First-principles data

Within r²SCAN+D3(BJ)-ATM, the (100) orthorhombic Ra2PdO3 surface (space group Immm) (7.9 Å slab) is found to have a density of states within about 0.2 eV of the Fermi energy of 0.193 states/eV per atom.

Within DFT-PBEsol, the (001) monoclinic RhBi2 surface (space group P21/c) (6.2 Å slab) is found to have a density of states within about 0.2 eV of the Fermi energy of 0.433 states/eV per atom.

tetragonal BaGaSbF (space group P4/nmm) was studied in DFT-HSE06, where its density of states within about 0.2 eV of the Fermi energy equals 0.164 states/eV per atom.

Within DFT-PBEsol, monoclinic Ni8Ga2Sb (space group C2/m) is found to have a frequency of the lowest Γ-point optical mode (negative values denote imaginary frequencies) of 109.1 cm-1.